First-principles data

With DD-r2SCAN, we obtain for a H_i-C_O pair in alpha-aluminum oxide (total spin moment of 1 μB in the -2 charge state and 0 μB in the -3 charge state) (remark: one charge is never the lowest (negative U); the pair isn't bound at some charges) a transition level above valence band (-2/-3) of 6.52 eV and a transition level below conduction band (-2/-3) of 3.63 eV.